Calculated properties

| Formula | Space group | Case | Functional | log Ag tracer diffusivity (or upper bound) in the defect-free crystal at 600 K [log₁₀ of cm²/s] | Base-10 logarithm of the silver ion conductivity (or its upper limit) in the pristine crystal at 600 K from molecular dynamics using a DFT-corrected interatomic potential [S/cm] | Activation energy of silver self-diffusion in the defect-free crystal from molecular dynamics with a DFT-corrected interatomic potential [eV] |
|---|---|---|---|---|---|---|
| orthorhombic silver metaantimonate | Pnn2, No. 34 | element: Ag, temperature: 600, vacancies: 0 | PET-MAD corrected by r2SCAN, by classical dynamics | -5.01 | -0.21 | 0.10 |